Simulation summary

At the TPSS level, HfZr7B4N4 (Cm) (remark: doubtful: it includes the strain energy of another functional's geometry) shows a heat of formation of -1.33 eV atom⁻¹. According to GGA-PBEsol, the zirconium carbide ZrC12 (Fm-3m) has a heat of formation of 2.09 eV atom⁻¹. According to GGA-PBEsol, the Ti-V-Ru compound Ti3VRu4 (P4/mmm) has a heat of formation of -0.60 eV atom⁻¹. At the GGA-PBEsol level, CdAlAsTe (R3m) shows a heat of formation of -0.31 eV atom⁻¹.